First-principles data

Ag2PbSnCl6 (R3) | r2SCAN | static ε_r: 19.1
Rb2SeCl6 (Fm-3m) | LDA | static ε_r: 7.8
Na2PtS2 (Immm) | PBEsol | static ε_r: 14.3
tetragonal scheelite bismuth vanadium tetraoxide, +3% (110) biaxial strain, out-of-plane dimension fixed | r2SCAN | static ε_r: 100.3 [experiment: unstrained BiVO4 (C2/c): static permittivity = 68 (ceramic, microwave frequency)]
Mg2Cd2TeS3 (Pm) | PBEsol (remark: doubtful: it relaxed to a cell whose proportions differ from the given one's by over 8%) | static ε_r: 8.4
SbAsN2O2 (P1) | PBEsol | static ε_r: 8.1
zinc fluorotitanate (Fm-3m) | r2SCAN+D3(BJ) | static ε_r: 7.7
CdBe2S2Se (Imm2), under uniaxial strain of -1.6% in the [100] direction | PBEsol | static ε_r: 9.2